First-principles data

When C30H20OTe in P-1 is calculated with r2SCAN+D3(BJ), the direction-averaged hole mass mh (harmonic mean) is 3.318 mₑ, the Hill-averaged shear modulus GH is 4.71 GPa, the polycrystalline Young's modulus (Hill) is 12.29 GPa and the isotropic Poisson ratio (VRH) is 0.305. When ordered Zn0.125Cd0.875Se0.125Te0.875 in No. 25 is calculated with PBEsol, the direction-averaged hole mass mh (harmonic mean) is 0.137 mₑ. When C12H24N2Te2 in No. 2 is calculated with HSE06+D3 (remark: doubtful), the direction-averaged hole mass mh (harmonic mean) is 2.539 mₑ. We ran PBEsol on Li2AgF3 in No. 164 (at a pressure of 1.5 GPa) (remark: doubtful) and found that its direction-averaged hole mass mh (harmonic mean) is 2.849 mₑ. We ran LDA on LaCN2Cl in No. 11 ((001) plane strained biaxially by -3.6%) (remark: doubtful) and found that its direction-averaged hole mass mh (harmonic mean) is 0.898 mₑ. When Ba2SeH2 in I4/mmm is calculated with vdW-DF3-opt2 (remark: doubtful), the direction-averaged hole mass mh (harmonic mean) is 2.030 mₑ. We ran BLYP on Bi2PS2 in No. 12 (remark: doubtful: the gap is so narrow that the bands may be inverted) and found that its direction-averaged hole mass mh (harmonic mean) is 0.304 mₑ. We ran r²SCAN on BaSrLaTaO6 in Cm (-3% uniaxial strain along [001]) (remark: doubtful) and found that its direction-averaged hole mass mh (harmonic mean) is 3.676 mₑ.